Calculated properties

r2SCAN predicts that TiGe2O6 (P4_2/mnm) has a density of 5.50 g/cm³, an energy above competing phases of 34 meV/atom and a cohesive energy of 5.56 eV/atom.

r2SCAN gives LaAuAl (Pnma) a density of 8.67 g/cm³, a cohesive energy of 4.44 eV/atom and a states at Fermi level of 0.82 per eV per atom.

r2SCAN+rVV10 gives K4Li2HgS4 (C2/m) a density of 2.88 g/cm³ and a cohesive energy of 3.04 eV/atom.

r2SCAN+rVV10 predicts that FeCl2 (P63/mmc) has a density of 3.54 g/cm³ and a cohesive energy of 3.56 eV/atom. When FeCl2 (R-3m) is measured, the cohesive energy is 3.47 eV per atom (heats of formation). When FeCl2 (lawrencite, R-3m) is measured, the density is 3.16 g/cm³ (specific gravity).

r2SCAN gives VCoNi2 (I4/mmm) (non-spin-polarized) a density of 8.77 g/cm³, a cohesive energy of 4.77 eV/atom and a states at Fermi level of 1.17 per eV per atom.

r2SCAN predicts that uranium boron carbide (Cmcm) (non-spin-polarized) has a density of 12.21 g/cm³, a cohesive energy of 6.92 eV/atom and a states at Fermi level of 1.096 per eV per atom.

r2SCAN+rVV10 gives titanium nitride fluoride (P4/nmm) a density of 3.93 g/cm³, an energy above competing phases of 36 meV/atom and a cohesive energy of 6.07 eV/atom.

r2SCAN+rVV10 gives AgReO4 (I41/a) a density of 7.36 g/cm³, an energy above competing phases of -151 meV/atom and a cohesive energy of 5.19 eV/atom. Experiment gives it a density of 6.933 g/cm³.